* tetragonal CaGaN in P4/nmm, tetragonal, r2SCAN-optimized geometry: r2SCAN + SOC + Boltzmann transport with a constant mean free path (remark: not checked against measurements) transverse ordinary magnetoresistance Δρ/ρ0 (three-axis mean, B × mean free path = 100 T·nm) 0.82 %, transverse ordinary magnetoresistance Δρ/ρ0 (three-axis mean, B × mean free path = 1000 T·nm) 28 %, orbital contribution to the longitudinal magnetoresistance at Bλ = 100 T nm, averaged over x, y and z 0.13 %, orbital contribution to the longitudinal magnetoresistance at Bλ = 1000 T nm, averaged over x, y and z 3.4 %
* orthorhombic BiZr in Cmcm, orthorhombic, r2SCAN-relaxed structure, a < b < c: r2SCAN + Boltzmann transport with a constant mean free path (remark: not checked against measurements) transverse ordinary magnetoresistance Δρ/ρ0 (three-axis mean, B × mean free path = 100 T·nm) 1.2 %, transverse ordinary magnetoresistance Δρ/ρ0 (three-axis mean, B × mean free path = 1000 T·nm) 33 %, orbital contribution to the longitudinal magnetoresistance at Bλ = 100 T nm, averaged over x, y and z 0.40 %, orbital contribution to the longitudinal magnetoresistance at Bλ = 1000 T nm, averaged over x, y and z 8.2 %
* D0a NbNi3, r2SCAN cell and atomic positions, with b > c > a: r2SCAN + SOC + Boltzmann transport with a constant mean free path (remark: not checked against measurements) transverse ordinary magnetoresistance Δρ/ρ0 (three-axis mean, B × mean free path = 100 T·nm) 1.2 %, transverse ordinary magnetoresistance Δρ/ρ0 (three-axis mean, B × mean free path = 1000 T·nm) 38 %, orbital contribution to the longitudinal magnetoresistance at Bλ = 100 T nm, averaged over x, y and z 0.32 %, orbital contribution to the longitudinal magnetoresistance at Bλ = 1000 T nm, averaged over x, y and z 7.4 %
* La2Zn3Ge6 in Cmcm, r2SCAN structure, axes c < a < b: LAK + Boltzmann transport with a constant mean free path (remark: not checked against measurements) transverse ordinary magnetoresistance Δρ/ρ0 (three-axis mean, B × mean free path = 100 T·nm) 5.7 %, transverse ordinary magnetoresistance Δρ/ρ0 (three-axis mean, B × mean free path = 1000 T·nm) 120 %, orbital contribution to the longitudinal magnetoresistance at Bλ = 100 T nm, averaged over x, y and z 2.2 %, orbital contribution to the longitudinal magnetoresistance at Bλ = 1000 T nm, averaged over x, y and z 22 %
* orthorhombic PdSiTi in Pnma, orthorhombic, r²SCAN meta-GGA geometry, axes labelled c, a, b from longest to shortest: PBEsol + Boltzmann transport with a constant mean free path (remark: not checked against measurements) transverse ordinary magnetoresistance Δρ/ρ0 (three-axis mean, B × mean free path = 100 T·nm) 4.0 %, transverse ordinary magnetoresistance Δρ/ρ0 (three-axis mean, B × mean free path = 1000 T·nm) 140 %, orbital contribution to the longitudinal magnetoresistance at Bλ = 100 T nm, averaged over x, y and z 0.89 %, orbital contribution to the longitudinal magnetoresistance at Bλ = 1000 T nm, averaged over x, y and z 16 %
* NiAs-type rhodium monotelluride, r2SCAN-optimized geometry: r2SCAN + SOC + Boltzmann transport with a constant mean free path (remark: not checked against measurements) transverse ordinary magnetoresistance Δρ/ρ0 (three-axis mean, B × mean free path = 100 T·nm) 1.6 %, transverse ordinary magnetoresistance Δρ/ρ0 (three-axis mean, B × mean free path = 1000 T·nm) 40 %, orbital contribution to the longitudinal magnetoresistance at Bλ = 100 T nm, averaged over x, y and z 0.48 %, orbital contribution to the longitudinal magnetoresistance at Bλ = 1000 T nm, averaged over x, y and z 10 %
* orthorhombic nickel monophosphide in Pbca, orthorhombic, r2SCAN cell and atomic positions, with b > c > a: PBEsol + Boltzmann transport with a constant mean free path (remark: not checked against measurements) transverse ordinary magnetoresistance Δρ/ρ0 (three-axis mean, B × mean free path = 100 T·nm) 1.8 %, transverse ordinary magnetoresistance Δρ/ρ0 (three-axis mean, B × mean free path = 1000 T·nm) 68 %, orbital contribution to the longitudinal magnetoresistance at Bλ = 100 T nm, averaged over x, y and z 0.57 %, orbital contribution to the longitudinal magnetoresistance at Bλ = 1000 T nm, averaged over x, y and z 12 %
* hexagonal AuGeSc in P63mc, hexagonal, r2SCAN-optimized geometry: PBEsol + Boltzmann transport with a constant mean free path (remark: not checked against measurements) transverse ordinary magnetoresistance Δρ/ρ0 (three-axis mean, B × mean free path = 100 T·nm) 1.3 %, transverse ordinary magnetoresistance Δρ/ρ0 (three-axis mean, B × mean free path = 1000 T·nm) 59 %, orbital contribution to the longitudinal magnetoresistance at Bλ = 100 T nm, averaged over x, y and z 0.28 %, orbital contribution to the longitudinal magnetoresistance at Bλ = 1000 T nm, averaged over x, y and z 8.0 %
* monoclinic Ga9Ni13 in C2/m, monoclinic, relaxed using the r2SCAN functional, b the shortest axis and a the longest: r2SCAN + Boltzmann transport with a constant mean free path (remark: not checked against measurements) transverse ordinary magnetoresistance Δρ/ρ0 (three-axis mean, B × mean free path = 100 T·nm) 2.9 %, transverse ordinary magnetoresistance Δρ/ρ0 (three-axis mean, B × mean free path = 1000 T·nm) 64 %, orbital contribution to the longitudinal magnetoresistance at Bλ = 100 T nm, averaged over x, y and z 1.5 %, orbital contribution to the longitudinal magnetoresistance at Bλ = 1000 T nm, averaged over x, y and z 25 %
* hexagonal Cu2La in P6/mmm, hexagonal, r2SCAN-optimized geometry: HSE06 + Boltzmann transport with a constant mean free path (remark: not checked against measurements) transverse ordinary magnetoresistance Δρ/ρ0 (three-axis mean, B × mean free path = 100 T·nm) 1.0 %, transverse ordinary magnetoresistance Δρ/ρ0 (three-axis mean, B × mean free path = 1000 T·nm) 35 %, orbital contribution to the longitudinal magnetoresistance at Bλ = 100 T nm, averaged over x, y and z 0.43 %, orbital contribution to the longitudinal magnetoresistance at Bλ = 1000 T nm, averaged over x, y and z 11 %
* tetragonal Al8Cu4Y in I4/mmm, tetragonal, r2SCAN-optimized geometry: r2SCAN + SOC + Boltzmann transport with a constant mean free path (remark: not checked against measurements) transverse ordinary magnetoresistance Δρ/ρ0 (three-axis mean, B × mean free path = 100 T·nm) 3.4 %, transverse ordinary magnetoresistance Δρ/ρ0 (three-axis mean, B × mean free path = 1000 T·nm) 83 %, orbital contribution to the longitudinal magnetoresistance at Bλ = 100 T nm, averaged over x, y and z 1.6 %, orbital contribution to the longitudinal magnetoresistance at Bλ = 1000 T nm, averaged over x, y and z 23 %
* tetragonal BaNb4O6 in P4/mmm, tetragonal, r2SCAN-optimized geometry: HSE06 + Boltzmann transport with a constant mean free path (remark: not checked against measurements) transverse ordinary magnetoresistance Δρ/ρ0 (three-axis mean, B × mean free path = 100 T·nm) 0.74 %, transverse ordinary magnetoresistance Δρ/ρ0 (three-axis mean, B × mean free path = 1000 T·nm) 25 %, orbital contribution to the longitudinal magnetoresistance at Bλ = 100 T nm, averaged over x, y and z 0.32 %, orbital contribution to the longitudinal magnetoresistance at Bλ = 1000 T nm, averaged over x, y and z 4.2 %
* tetragonal Hf2Ni2Sn in P42/mnm, tetragonal, r2SCAN-optimized geometry: r2SCAN + SOC + Boltzmann transport with a constant mean free path (remark: not checked against measurements) transverse ordinary magnetoresistance Δρ/ρ0 (three-axis mean, B × mean free path = 100 T·nm) 2.6 %, transverse ordinary magnetoresistance Δρ/ρ0 (three-axis mean, B × mean free path = 1000 T·nm) 66 %, orbital contribution to the longitudinal magnetoresistance at Bλ = 100 T nm, averaged over x, y and z 0.82 %, orbital contribution to the longitudinal magnetoresistance at Bλ = 1000 T nm, averaged over x, y and z 15 %
* tetragonal LuNi2Si2 in I4/mmm, tetragonal, r2SCAN-optimized geometry: r2SCAN + SOC + Boltzmann transport with a constant mean free path (remark: not checked against measurements) transverse ordinary magnetoresistance Δρ/ρ0 (three-axis mean, B × mean free path = 100 T·nm) 0.76 %, transverse ordinary magnetoresistance Δρ/ρ0 (three-axis mean, B × mean free path = 1000 T·nm) 23 %, orbital contribution to the longitudinal magnetoresistance at Bλ = 100 T nm, averaged over x, y and z 0.38 %, orbital contribution to the longitudinal magnetoresistance at Bλ = 1000 T nm, averaged over x, y and z 11 %
* H-phase AlCTi2, r2SCAN-optimized geometry: LAK + Boltzmann transport with a constant mean free path (remark: not checked against measurements) transverse ordinary magnetoresistance Δρ/ρ0 (three-axis mean, B × mean free path = 100 T·nm) 1.1 %, transverse ordinary magnetoresistance Δρ/ρ0 (three-axis mean, B × mean free path = 1000 T·nm) 32 %, orbital contribution to the longitudinal magnetoresistance at Bλ = 100 T nm, averaged over x, y and z 0.36 %, orbital contribution to the longitudinal magnetoresistance at Bλ = 1000 T nm, averaged over x, y and z 6.5 %
* tetragonal In4K in I4/mmm, tetragonal, r2SCAN-optimized geometry: r2SCAN + Boltzmann transport with a constant mean free path (remark: not checked against measurements) transverse ordinary magnetoresistance Δρ/ρ0 (three-axis mean, B × mean free path = 100 T·nm) 3.3 %, transverse ordinary magnetoresistance Δρ/ρ0 (three-axis mean, B × mean free path = 1000 T·nm) 83 %, orbital contribution to the longitudinal magnetoresistance at Bλ = 100 T nm, averaged over x, y and z 1.3 %, orbital contribution to the longitudinal magnetoresistance at Bλ = 1000 T nm, averaged over x, y and z 19 %